Calculated properties

At the PBEsol level, tetragonal AgYSn$_2$ in P4/mmm (on the lattice of MgYSn2) shows a density of states within about 0.2 eV of the Fermi level of 0.460 states/eV per atom.
At the r²SCAN level, In2NP in P3m1 shows a lowest optical phonon at the zone centre (negative if imaginary) of 42.59 cm⁻¹.